| Crystal | Space group | Method | Formation energy [eV/atom] |
|---|---|---|---|
| sodium copper sulfide (NaCu4S4) | P-3m1, No. 164 | PET-OMat-S (machine-learned potential) | -0.38 |
| tantalum boride (TaB12) | Fm-3m, No. 225 | LDA | -0.01 |